Within r2SCAN+rVV10, the reaction [C4H10O3P]H* + Hf(NEtMe)4 → [C4H10O3P]Hf(NEtMe)3* + HNEtMe (Hf(NEtMe)4 = tetrakis(ethylmethylamido)hafnium) at a full inhibitor layer of butylphosphonic acid (bound by BuPO3H2 → PC4H10O3* + ½ H2; 5.4 per nm²), less one molecule per cell, on clean W(110) surface (in-plane cell area 1.48 nm²) (remark: not checked against measurements; a chelated product may be lower; a product has no bond to the surface, and might desorb; the reference layer relaxed to a lower form; the separated products may be too high) is found to have an overall reaction energy, separated reactants to separated products of 0.09 eV.
Within optB88-vdW//rev-vdW-DF2, the reaction CH3CCHC(CH2)O* → CH3CCHC(CH)O* + H* on Mo(321) (remark: not checked against measurements) is found to have a ΔEr (each adsorbed species calculated separately) of -0.31 eV.
Within RPBE//rev-vdW-DF2, the reaction Al(N(CH3)2)Br2* → Al(N(CH3)2)Br* + Br* on Al-terminated Al3Ta(110) (remark: this method puts whole depositions too far uphill) is found to have a ΔEr (each adsorbed species calculated separately) of 0.24 eV.
The reaction Ru(tmm)(CO)3 → Ru(tmm)(CO)2* + CO (Ru(tmm)(CO)3 = tricarbonyl(trimethylenemethane)ruthenium) at a full inhibitor layer of CF3COOH (bound by CF3COOH + OH* → C2O2F3* + H2O; 3.4 per nm²) on amorphous SiO2 with 4.1 OH per nm² (1.45 nm² cell) was studied in rev-vdW-DF2//r2SCAN+rVV10 (remark: not checked against measurements; one patch of a glass that a learned potential made; the slab has a lower form), where its reaction energy with the products still adsorbed, referenced to the separated reactants equals 1.67 eV.